Calculated properties

crystal & space group & system & method & remark & hole effective mass m$_{h}$* harmonically averaged over directions [m₀] \\
\hline
O$_{5}$TaV & Pnma & (001) biaxial strain, ε = -3.6% & DFT (PBEsol) & doubtful & 1.844 \\
CaSSe$_{4}$ & Pmn2$_{1}$ & - & rev-vdW-DF2 & doubtful & 0.416 \\
GeSi2O6 & C2 & +1% biaxial strain in the (001) plane & DFT (PBE) & doubtful & 3.572 \\
gallium phosphate & I$\bar{4}$ & - & DFT-LDA & doubtful & 3.997 \\